Calculated properties

| formula | functional | remark | energy change from an adatom on the pristine sheet to the most stable site [eV] | ETS for penetration vs. adatom on the pristine sheet [eV] |
|---|---|---|---|---|
| single Ca atom on Se-deficient freestanding monolayer 1H-MoSe2, one Se atom removed from the top surface | r2SCAN+rVV10 | this method missed its lab check | -2.63 | 3.03 |